First-principles data

Crystal, Space group, Method, Result
ZnAgN, F-43m, MACE-MPA-0 (machine-learned potential), E_f 0.73 eV atom⁻¹
RbCsH2, P4/mmm, HSE06@PBE, computed band-gap energy 2.98 eV